3C-SiC in F-43m, Sn on C's site, charge +2, 2 unpaired electrons, no free-carrier scattering by PBEsol (partly with r2SCAN force constants) + T-matrix and Boltzmann transport (remark: the same calculation in r2SCAN missed its lab check on dopants that give free carriers; the defect's scattering is probably a little low; leaves out scattering by the defect's spin or reorientation; may not be converged in the phonon mesh; rough, as its electronic state depends on the k-points) -> critical defect density n<sub>c</sub> for a 10% loss of lattice thermal conductivity (LTC) at 300 K 1.5e+18 cm⁻³, critical defect density n<sub>c</sub> for a 50% loss of lattice thermal conductivity (LTC) at 300 K 2.7e+19 cm⁻³
the reaction Al(CH3)* + H* → Al* + CH4* on Rh(100) by optB88-vdW//rev-vdW-DF2 (remark: the same calculation in rev-vdW-DF2 missed its lab check) -> activation energy relative to the separately adsorbed reactants 1.46 eV
amorphous SiO2 with 4.1 OH per nm², reaction O-H* + O-Si(nPr)(OMe)2* → (O)2Si(nPr)(OMe)* + MeOH (later ligand exchange; following O-H* + Si(nPr)(OMe)3 → O-Si(nPr)(OMe)2* + MeOH; the grafted Si is bonded to one O of the surface), 1.45 nm² cell by transition-state theory on ωB97M-V//r2SCAN+rVV10 with a CCSD(T) cluster correction (remark: r2SCAN+rVV10 missed its lab check on barriers; one patch of a glass that a learned potential made) -> log10[k(100 °C)/s⁻¹] -6.3, log10[k(200 °C)/s⁻¹] -2.6, log10[k(300 °C)/s⁻¹] -0.2, log10[k(400 °C)/s⁻¹] 1.4
reaction Si2H6* → SiH3SiH2* + H* on Si-terminated MnP-type RhSi(011) (axes b < a < c) precovered with 4.4 PF3 per nm², 1.58 nm² cell by harmonic transition-state theory on RPBE//rev-vdW-DF2 (remark: an adsorbed state may be short-lived) -> log10 of the backward rate constant in site⁻¹ s⁻¹ at 300 °C and unit coverages 10.7